Simulation summary

PET-OMat-S (machine-learned potential) run on Al3 As1 S3 in No. 160 (remark: doubtful: the cell is unstable against strain in DFT) finished: stiffness matrix element C11 = 63.65 GPa, stiffness matrix element C12 = 58.25 GPa, stiffness matrix element C13 = 18.62 GPa, stiffness matrix element C33 = 27.14 GPa, stiffness matrix element C44 = 2.36 GPa
PBEsol run on rock-salt YSb in Fm-3m finished: mean density of states in a window of roughly ±0.2 eV centred on E_F = 0.149 states/eV per atom, G_H = 37.72 GPa, E_Hill = 94.93 GPa, stiffness matrix element C11 = 162.7 GPa, stiffness matrix element C12 = 16.90 GPa, stiffness matrix element C44 = 23.47 GPa
PET-MAD-S 1.6 (machine-learned potential) run on Ag1 Au1 Cu2 Sn2 in No. 107 finished: stiffness matrix element C44 = 22.94 GPa
r2SCAN run on Fe1 Ni1 O5 Sr2 in No. 42 finished: highest spin moment of any atom = 3.930 μ_B
SCAN run on Cd5 Pb3 Te8 in No. 8 (remark: doubtful: it includes the strain energy of another functional's geometry) finished: E_f = -0.4 eV atom⁻¹
optB88-vdW run on Ge1 Sb2 Sn1 Te5 in No. 160 (remark: doubtful: the gap is so narrow that the bands may be inverted) finished: electron effective mass = 0.27 m_0
Stillinger-Weber (force field) run on Mo1 Te2, sheet, -1% biaxial strain in its plane finished: lowest zone-center optical phonon frequency (negative if imaginary) = 116.7 cm^-1
r2SCAN run on N1 O7 V3 in No. 160 finished: highest spin moment of any atom = 1.880 μ_B
rigid-ion Morse (force field) run on Mg1 O5 Zr2 in No. 63 finished: lowest zone-center optical phonon frequency (negative if imaginary) = 64.53 cm^-1
HSE06@PBE run on Ge3 N8 Si3 in No. 174, -0.5% uniaxial strain along [0001] finished: theoretical lowest direct bandgap = 4.766 eV
PET-MAD-S 1.6+D3(BJ) (machine-learned potential) run on S2 W1 in No. 194, +2.4% biaxial strain in the (0001) plane finished: lowest zone-center optical phonon frequency (negative if imaginary) = 22.46 cm^-1
PBE run on Ni16 Si7 Zr6 in No. 225 finished: a = 11.45 Å [expt.: a = 11.423 Å (Mg6Cu16Si7 type)]